DFT results

SCAN run on silver indium selenide (AgInSe₂) [R3̄m, no. 166], indium-site scandium, substituted fraction x = 1/7 (remark: doubtful: it includes the strain energy of another functional's geometry) finished: substitution energy E_sub = -3.1 eV
PBEsol run on cubic perovskite cesium cadmium fluoride [Pm3̄m, no. 221], cadmium-site magnesium, substituted fraction x = 1/7 finished: substitution energy E_sub = -4.0 eV
HSE06 run on zeta-niobium pentoxide, niobium-site germanium, substituted fraction x = 1/8 finished: substitution energy E_sub = 6.6 eV
HSE06 run on LaY4In5 [P4/mmm], Sc substituting for Y (site 1 of 2), 1 in 16 (remark: doubtful: it includes the strain energy of another functional's geometry) finished: substitution energy E_sub = 0.3 eV
r2SCAN+SOC run on Ga₄Pt₅Ba₂ [Fmmm, no. 69], gallium-site silicon, substituted fraction x = 1/12 (remark: doubtful: it includes the strain energy of another functional's geometry) finished: substitution energy E_sub = 0.0 eV
rVV10 run on W₂Ta₂S₇Te [P3m1, no. 156], sulfur-site phosphorus (site 5 of 7), substituted fraction x = 1/21 finished: substitution energy E_sub = 2.1 eV
PET-OMat-S (machine-learned potential) run on silicon (Si) [Ia3̄, no. 206], substitutional bismuth impurity, substituted fraction x = 1/64 finished: substitution energy E_sub = 1.3 eV
TM run on Mo₂NbTaC₂ [P3m1, no. 156], tantalum-site tungsten, substituted fraction x = 1/4 (remark: doubtful: it includes the strain energy of another functional's geometry) finished: substitution energy E_sub = 1.0 eV
r2SCAN run on alpha-alumina, aluminum-site iron, substituted fraction x = 1/16 (remark: doubtful: two programs disagree under PBEsol) finished: substitution energy E_sub = 4.7 eV
HSE06 run on Cd₆MgTe₇ [Cm, no. 8], cadmium-site antimony (site 3 of 3), substituted fraction x = 1/12 finished: substitution energy E_sub = 2.5 eV
MACE-MPA-0 (machine-learned potential) run on ZrTi4N5 [I4/m], P substituting for N (next to 5 Ti and 1 Zr), 1 in 15 finished: substitution energy E_sub = 2.1 eV
r2SCAN+rVV10+SOC run on Zn7S5Te2 [P1], Sb substituting for S (site 3 of 5), 1 in 10 (remark: doubtful: it includes the strain energy of another functional's geometry) finished: substitution energy E_sub = 3.0 eV
PET-OMAD-S (machine-learned potential) run on Cu₄AuLa₂Si₃ [C222, no. 21], silicon-site germanium (5-fold site), substituted fraction x = 1/9 (remark: doubtful: it relaxed to a cell whose proportions differ from the given one's by over 8%) finished: substitution energy E_sub = 0.0 eV
LDA run on TiAgScS₄ [Imma, no. 74], titanium-site gallium, substituted fraction x = 1/4 (remark: doubtful: it includes the strain energy of another functional's geometry) finished: substitution energy E_sub = 3.1 eV
PBEsol run on SnPbSe₂ [R3̄m, no. 166], selenium-site chlorine (next to 6 Pb), substituted fraction x = 1/16 finished: substitution energy E_sub = -0.2 eV
r2SCAN+SOC run on Zn₆TaTi₂ [P6/mmm, no. 191], zinc-site magnesium, substituted fraction x = 1/18 (remark: doubtful: it includes the strain energy of another functional's geometry) finished: substitution energy E_sub = 1.0 eV